First-principles data

Q: What does r2SCAN+rVV10//rev-vdW-DF2 give for the conversion of the SiI2OC(CH3)(CHC(CH3)(O)) adsorbate to acetylacetonate and SiI2 adspecies at the Si-terminated (011) face of PtSi (Miller indices for a unit cell with b < a < c) (acac: acetylacetonate) (remark: the same calculation in rev-vdW-DF2 missed its lab check; a much lower path may exist)?
A: The forward activation barrier from the adsorbed reactant is 1.92 eV.

Task: estimate the DFT-r2SCAN result for an In atom (with a share of the trapped electrons; neighbours O at 2.07, 2.12, 2.32 and 2.51 Å; nearest metal In at 2.74 Å; 2.64 Å from the defect) at interstitial H (charge -1; as a hydroxyl; nearest metals In at 2.6 Å, Ga at 2.7 Å, In at 2.8 Å, In at 2.9 Å and In at 2.9 Å) in In-Ga-Zn oxide (amorphous, 2:2:1 metal atomic ratio) (remark: a learned potential made the glass; the structure isn't a minimum in HSE06; metals trap two of the electrons, and in HSE06 such forms are almost never as stable as charge +1; includes a lasting rearrangement of the glass).
Answer: excess s-electron population in the atomic sphere over that of the same atom in the absence of the defect 0.17

Task: estimate the r2SCAN+rVV10 result for a freestanding ZrO2 membrane with (101) faces and 3 cation layers, derived from the polar oIII polymorph (Pca2_1) (polar c axis, bare surfaces, positive and negative faces defined by the polarization before relaxation) (remark: this method missed its lab check; the film left that phase as it relaxed, and what it became depends on the search).
Answer: cation layer 1–2 spacing change vs. bulk (layer 1 at the positive polar face) -8.8 % and cation layer 2–3 spacing change vs. bulk (layer 1 at the positive polar face) -8.8 %

Q: What does DFT-r2SCAN give for an In atom (bonded to 5 O and 1 H; to 6 O without the defect; 2.25 Å from the defect) at an O vacancy holding two H (charge 0; as two H on metals; the missing O was bonded to 2 In and 1 Ga; nearest metals Ga at 1.8 Å, In at 2.3 Å, In at 2.4 Å, Ga at 3.2 Å and Ga at 3.4 Å) in low-density amorphous InGaZnO4 (5.24 g/cm³) (remark: not checked against measurements; a learned potential made the glass; with the core hole its sign may differ)?
A: The initial-state In 1s core-level binding energy shift relative to the In average in the defect-free film is 0.35 eV and the initial-state contribution to the In 1s binding energy shift, referenced to the same atom with no defect present is 0.58 eV.

Q: What does r2SCAN+rVV10 give for the etch step (*Si)SiF3 + HCl(g) → *SiH + SiClF3(g) (HCl breaking the last Si-Si back bond) on H-terminated Si(111) (one H per surface Si atom) (computational cell spanning 1.15 nm² in the surface plane)?
A: The outward dipole moment of the cell at the TS relative to the unreacted surface is -0.19 e Å, the charge q on the reacting Cl at the TS geometry by Hirshfeld partitioning is -0.12 e, the charge q on the reacting H at the TS geometry by Hirshfeld partitioning is -0.01 e and the outward dipole difference per cell, μ_final − μ_initial, between the surfaces after and before the step, with any gaseous product desorbed is 0.27 e Å.

Q: What does PBEsol ΔSCF on r2SCAN+rVV10 geometries give for a Cl atom (bonded to Mo, and to Ru of the surface) of intact adsorbed MoOCl4 on Ru(0001)-(2×2) with 0.25 ML of O in hcp sites (at a coverage of 0.99/nm²) (remark: its lab check passed, but had no case like this; at best metastable, as a reacted form is lower)?
A: The Cl 2p3/2 binding energy (referenced to the Fermi level, calibrated to one measured line) is 198.04 eV.

Q: What does binary-encounter-Bethe (BEB) theory on Hartree-Fock orbitals with an ωB97M-V threshold give for gaseous GeH3(NCO) (name: (isocyanato)germane) (remark: not checked against measurements)?
A: The total electron ionization cross section at 12 eV is 0.114 Å², the total electron ionization cross section at 15 eV is 0.761 Å², the total electron ionization cross section at 20 eV is 2.38 Å², the total electron ionization cross section at 30 eV is 5.13 Å², the total electron ionization cross section at 50 eV is 7.48 Å² and the total electron ionization cross section at 70 eV is 8.09 Å².

Q: What does DD-PBE0 give for an interstitial O2 molecule in amorphous Ga2O3 (at a site beside a void where it rests at charge 0 as a triplet O2 molecule, with O bonded to no metal, and O bonded to no metal) (remark: a learned potential made the glass; not checked against measurements, and a related check on crystals missed; one site in one model)?
A: The (0/−2) level's depth below the conduction band minimum is 1.03 eV, the (0/−1) level's depth below the conduction band minimum is 0.71 eV and the (−1/−2) level's depth below the conduction band minimum is 1.35 eV.

Q: What does r2SCAN-D4/SMD//B3LYP-D4 give for the aqueous cleavage of the Si-O bond of SiF3-OSi(OH)3 (a cluster model of SiO2) by NH3 (3 further explicit waters, etchant at 1 mol/L, associative path) (remark: this method missed its lab check)?
A: The ΔG(separated reactants → reactant complex) at 25 °C is 2.6 kJ mol⁻¹, the first transition-state free energy referenced to the reactants at infinite separation (silicon–nitrogen bond formation, 25 °C) is 23.0 kJ mol⁻¹, the relative Gibbs energy of intermediate 1 (adduct, 25 °C, separated reactants = 0) is -17.4 kJ mol⁻¹, the relative free energy of TS2 at 25 °C (Si-O bond formation, separated reactants taken as zero) is 9.4 kJ mol⁻¹, the Gibbs free energy change from the separated reactants to the second intermediate, an adduct, at 25 °C is -15.6 kJ mol⁻¹ and the Int3 adduct free energy vs. free reactants (25 °C) is 6.9 kJ mol⁻¹.

Task: estimate the r2SCAN + SOC + Boltzmann transport with a constant mean free path result for Rb4Au7Sn2 (space group R-3m, No. 166) (r2SCAN-optimized geometry) (remark: the same calculation in r2SCAN missed its lab check).
Answer: apparent charge-carrier density from the modulus of the mean Hall constant at 295 K 0.456 ×10²² cm⁻³ and 295 K Hall mobility per nm of MFP 2.86 cm² V⁻¹ s⁻¹

Q: What does rev-vdW-DF2//r2SCAN+rVV10 give for the reaction F(g) → F(surface) on monolayer MoS2, after adsorbing 1.4 F per nm² (1.40 nm² cell) (remark: not checked against measurements)?
A: The coverage-averaged reaction energy, 0 → this coverage is -2.06 eV.

Q: What does PBEsol on r2SCAN geometries give for W_Ti substitutional defect in amorphous TiN (unweighted average over sites) (remark: not checked against measurements; a learned potential made the glass)?
A: The ΔE_sub, reference: bulk W, bulk Ti is 2.49 eV.

Task: estimate the r2SCAN+rVV10 result for initially bare wurtzite ZnO(10-10) after O → 2 Cl substitution of 3.0 O per nm² (simulation cell with a 1.34 nm² cross-section parallel to the surface) (remark: a rebuilt layer, which a real surface needn't reach; from a provisional projection).
Answer: mean ICOHP of the intact Zn–O back bonds before modification, for surface Zn bonded to 1 Cl of the added atoms -2.18 eV and avg. ICOHP (Zn–O back bonds, intact), after modification, surface Zn bound to 1 added Cl -2.10 eV

Task: estimate the DFT-r2SCAN result for Bi substituting for Si (BiSi) in beta-Si3N4 (space group P63/m, No. 176) (μ_tot(q = -1) = 0 μB, μ_tot(q = -2) = 1 μB) (remark: it has rearranged away from the named sites; this method missed its lab check).
Answer: (−1/−2) level relative to the valence band maximum 4.16 eV and (−1/−2) level's depth below the conduction band minimum 0.83 eV

Task: estimate the PBE0-D3(BJ)//ωB97X-D3(BJ) result for the gas-phase ion-pair formation e⁻ + HfCl(OMe)2 → Hf(OMe)2⁺ + Cl⁻ + e⁻ (remark: not checked against measurements).
Answer: thermochemical threshold at 0 K 7.72 eV

Q: What does PBEsol at r2SCAN's lattice give for a complex of C substituting for O and S substituting for O (CO–SO) in alpha-quartz SiO2 (space group P3221, No. 154) (charge 0, C1 symmetry, atom: the defect's C, with 1 S and 2 Si as neighbours)?
A: The Einstein frequency along the stiffest axis (all other atoms fixed) is 979 cm^-1.